Simulation summary

## amorphous gallium-zinc oxide (1:2 Ga:Zn), H atom (neighbours Zn at 1.66 Å (which has 3 O), Ga at 1.72 Å (5 O); nearest O at 2.53 and 2.60 Å) at interstitial H (charge -1; as H on metal; nearest metals Zn at 1.7 Å, Ga at 1.7 Å, Zn at 2.7 Å, Zn at 3.0 Å and Zn at 3.1 Å)
r2SCAN results
remark: such values missed their lab check, which had only other elements; a learned potential made the glass; usually not the lowest form at this charge
²H quadrupolar coupling constant (C_Q): 0.074 MHz
EFG asymmetry parameter η: 0.23

## amorphous indium gallium zinc oxide with an atomic ratio of In:Ga:Zn = 2:1:3, H atom (of a hydroxyl; nearest O at 0.975 and 2.30 Å; its O has Ga at 1.98 Å (which has 4 O), Zn at 2.25 Å (5 O), In at 2.29 Å (6 O)) at interstitial H (charge +1; as a hydroxyl; nearest metals Ga at 2.4 Å, Zn at 2.6 Å, Zn at 2.7 Å, In at 2.7 Å and Ga at 3.0 Å)
r2SCAN results
remark: such values missed their lab check, which had only other elements; a learned potential made the glass
²H quadrupolar coupling constant (C_Q): 0.272 MHz
EFG asymmetry parameter η: 0.06

## amorphous indium gallium zinc oxide with an atomic ratio of In:Ga:Zn = 4:1:1, H atom (of a hydroxyl; nearest O at 0.978 and 2.15 Å; its O has In at 2.15 Å (which has 6 O), In at 2.16 Å (5 O)) at interstitial H (charge -1; as a hydroxyl; nearest metals In at 2.6 Å, In at 2.7 Å, In at 2.8 Å, Zn at 3.2 Å and In at 3.2 Å)
r2SCAN results
remark: such values missed their lab check, which had only other elements; a learned potential made the glass; it may ionize in a larger cell; metals trap two of the electrons, and in HSE06 such forms are almost never as stable as charge +1
²H quadrupolar coupling constant (C_Q): 0.260 MHz
EFG asymmetry parameter η: 0.04

## amorphous gallium-zinc oxide (2:1 Ga:Zn), H atom (neighbours Ga at 1.60 Å (which has 4 O), Zn at 1.82 Å (5 O); nearest O at 2.41 and 2.47 Å) at interstitial H (charge -1; as H on metal; nearest metals Ga at 1.6 Å, Zn at 1.8 Å, Ga at 2.9 Å, Ga at 3.2 Å and Zn at 3.2 Å)
HSE06 on r2SCAN geometries results
remark: such values missed their lab check, which had only other elements; a learned potential made the glass; usually not the lowest form at this charge
²H quadrupolar coupling constant (C_Q): 0.078 MHz
EFG asymmetry parameter η: 0.20